Simulation summary

MnO2 (Fd-3m) by WC (remark: not the ground state) → magnetic moment 1.00 μB per atom
Co9Pd (No. 38) by PBE → magnetic moment 1.52 μB per atom
RbCeOSe (No. 25) by HSEsol → magnetic moment 0.25 μB per atom
A-type Pr2O3, biaxially strained by +1% in the (10-10) plane by PBE → magnetic moment 0.80 μB per atom
Na4Ti3Mn2O12 (P-3) by PBE+U → magnetic moment 0.00 μB per atom
CrRuCoGa (No. 215) by PBE → magnetic moment 0.52 μB per atom
rutile VO2 (No. 136) by AM05 → magnetic moment 0.33 μB per atom
Co10NiCu (No. 156), biaxially strained by -1.6% in the (0001) plane by PBE (remark: doubtful) → magnetic moment 1.42 μB per atom
Fe4Co5Pt (Cmmm), -1% uniaxial strain along [001] by PBEsol → magnetic moment 1.93 μB per atom
Mn2Fe2PdNi3 (No. 47) by PBEsol → magnetic moment 1.83 μB per atom
Mn2SSe (No. 21) by PBE → magnetic moment 0.00 μB per atom
MnPS3 (No. 12), +1.5% [010] uniaxial strain by rev-vdW-DF2 → magnetic moment 0.00 μB per atom
MnCoPdNi (No. 25), -3% biaxial strain in (001), no Poisson relaxation by LDA → magnetic moment 0.60 μB per atom
Gd2OSe2 (No. 62) by PBEsol → magnetic moment 2.80 μB per atom
CrBr3, sheet by PBE → magnetic moment 0.75 μB per atom
Sr3Ru2SnO9 (P4/mmm), -1% biaxial strain in the (110) plane by PBE → magnetic moment 0.27 μB per atom
K6NiO4 (P63mc) by PBE+U → magnetic moment 0.18 μB per atom
Cu2CoNi (No. 119) by PBEsol → magnetic moment 0.52 μB per atom
Co21B6Sb2 (No. 225) by PBE → magnetic moment 0.64 μB per atom
CuAlCr4S8 (No. 216), P = 6 GPa by PBE → magnetic moment 0.85 μB per atom
ScVSn2 (No. 31), ferromagnetic order by PBEsol → magnetic moment 0.34 μB per atom
CdCl2-type CoCl2 (No. 166) by r²SCAN+rVV10 → magnetic moment 1.00 μB per atom
LiMnPO4 (Pnma) by HSE06 (remark: not the ground state) → magnetic moment 0.71 μB per atom
MnZn3 (No. 123), biaxially strained by +0.8% in the (001) plane by PBE → magnetic moment 0.00 μB per atom